Simulation summary

We ran HSE06 on MgZn4S5 (P3m1) and found that its calculated band gap is 3.51 eV. When ZrAuIn (F-43m) is calculated with HSE06, the calculated E$_{g}$^dir is 0.88 eV and the calculated E$_{g}$ (with SOC) is 0.58 eV. When the point defect Vac$_\text{Se}^{0}$ in HgIn$_{4}$As$_{4}$Se (R3m, no. 160) (Se-rich chemical potentials) is calculated with r2SCAN+rVV10, the defect formation enthalpy ΔH$_{f}$ is 1.88 eV. We ran HSE06 on NiGeTeO6 (P-31c) and found that its volume per atom is 10.6 Å^3/atom.